DFT results

r2SCAN gives Cu hopping between interstitial positions in rhombohedral lanthanum aluminate (path: the lowest for long-range travel, charge +1) (remark: rough, as the host's stress is far from linear; a rival form or path lies close; an unconfirmed saddle; it may have changed its form; not checked against measurements) an activation energy for migration in the most favorable orientation, uniaxially stressed along [100] to -1% strain of 1.171 eV and an activation energy for migration in the most favorable orientation, uniaxially stressed along [100] to +1% strain of 1.174 eV. PBEsol predicts that diffusion of Ti-site Zr via Ti vacancies in hcp titanium (path: the lowest for long-range travel) (remark: a rival form or path lies close; it may have changed its form; this method missed its lab check) has an activation energy for migration in the most favorable orientation, uniaxially stressed along [100] to -1% strain of 0.600 eV.